Compound & Symmetry & Case & Method & Lowest ω$_{opt}$(Γ) (< 0 if imaginary) [1/cm] \\
\hline
CoCuPd$_8$ & Cmmm, #65 & under 6 GPa & EAM (force field) & 90.72 \\